Calculated properties

DFT (r2SCAN) run on (011)-oriented TlBa2Ga3Te2Se6 surface (space group P2/m, monoclinic) finished: E_surf = 0.2 J m⁻²
DFT (r2SCAN) run on CaBiAlTiO6 (space group R3), (01-15) surface finished: E_surf = 1.3 J m⁻²